unsupported 6-cation-layer Hf$_{0.5}$Zr$_{0.5}$O$_2$ (101) slab cleaved from the tetragonal P42/nmc phase, hkl in the 3.6 × 3.6 × 5.2 Å setting, alternating-plane Hf/Zr ordering, unpassivated, 1 Ca-substituted Hf sites and 1 O vacancy per 45 Å² cell, dopants in the second cation layer | LDA on r2SCAN+rVV10 geometries (remark: the same calculation in r2SCAN+rVV10 missed its lab check; the doped film is only metastable; the doped film is only metastable with the dopants in the middle; includes a rearrangement of a face with the dopants in the middle) | segregation energy from the film's middle (negative if favorable): -0.878 eV per Ca
a free-standing (101) film of 6 cation layers cut from anatase (I41/amd) TiO2, 2×1 cell, bare, doped with 1 Ca for Ti and 1 O vacancy per 39 Å² cell, dopants in the outermost cation layer | r2SCAN on r2SCAN+rVV10 geometries (remark: the same calculation in r2SCAN+rVV10 missed its lab check) | segregation energy from the film's middle (negative if favorable): -1.083 eV per Ca